{"formula": "alpha-quartz SiO2", "sg": "P3221", "case": "C on O's site next to interstitial Cu, charge 0, spin 1/2, about C1 symmetry, nucleus: O with 2 Si at 1.60 to 1.63 Å, 2.77 Å from the atom with the most spin", "xc": "r2SCAN on HSE06 geometries", "remark": "in a test radical the isotropic part was over 25% off the all-electron value", "isotropic hyperfine parameter a for ¹⁷O [MHz]": -17.8, "oxygen-17 anisotropic hyperfine constant b, defined by A∥ = a + 2b [MHz]": -4.11}
{"formula": "m-HfO₂", "case": "Fe substituting for Hf (FeHf), charge 0, spin 2, about C1 symmetry, nucleus: O with 1 Fe at 2.02 Å and 2 Hf at 2.06 to 2.12 Å, 2.02 Å from the atom with the most spin", "xc": "r2SCAN on HSE06 geometries", "remark": "the ground state is unsure; in a test radical the isotropic part was over 25% off the all-electron value", "isotropic hyperfine parameter a for ¹⁷O [MHz]": -22.0, "oxygen-17 anisotropic hyperfine constant b, defined by A∥ = a + 2b [MHz]": -3.96}
{"formula": "corundum (Al₂O₃)", "case": "oxygen divacancy (VO–VO), charge +1, spin 1/2, about Ci symmetry, nucleus: O with 4 Al at 1.84 to 1.98 Å, 1.84 Å from the atom with the most spin, mean of 2 alike", "xc": "HSE06", "isotropic hyperfine parameter a for ¹⁷O [MHz]": -8.44, "oxygen-17 anisotropic hyperfine constant b, defined by A∥ = a + 2b [MHz]": -2.01, "nuclear quadrupole coupling constant of ¹⁷O [MHz]": 2.14, "quadrupole asymmetry parameter": 0.67, "net unpaired spin inside the atomic Voronoi polyhedron [electrons]": 0.015, "spin-up minus spin-down s occupation in the atom's PAW sphere [electrons]": 0.001}